FrLiCdPo2 (I-4m2) by r2SCAN+rVV10 → electron mass (in the ab plane) 0.12 m_e, electron mass (along c) 0.10 m_e
orthorhombic SnY2Se4 (Cmcm) by r2SCAN+rVV10 → electron mass (along a) 0.30 m_e, electron mass (along b) 0.61 m_e, electron mass (along c) 9.8 m_e